Q: What does r²SCAN give for MnZr5Sb2 in I4/mcm?
A: The calculated band gap is 0.00 eV.

Task: estimate the HSE result for Bi2Sr2Se5 in P-3m1.
Answer: calculated band gap 1.24 eV

Q: What does r²SCAN+rVV10 give for the (011) surface of Ni2GeSi in P21/m (no spin)?
A: The work function is 4.83 eV.

Q: What does r²SCAN+rVV10 give for Ga2SrSe4 in Cccm?
A: The density is 4.85 g/cm³, the energy above competing phases is 5 meV/atom and the cohesive energy is 3.92 eV/atom.

Q: What does r²SCAN give for Sn2Au15Ca2 in R-3m?
A: The bulk modulus is 112 GPa.

Task: estimate the r²SCAN+rVV10 result for a (01-18) slab of Sc3S2 in R-3m.
Answer: surface energy 1.14 J/m2

Q: What does r²SCAN give for Hf3TaN2 in Cmcm?
A: The formation energy is -1.24 eV/atom.

Q: What does r²SCAN+rVV10 give for C4N4Te in P212121?
A: The density is 2.71 g/cm³, the energy above competing phases is 544 meV/atom and the cohesive energy is 5.31 eV/atom.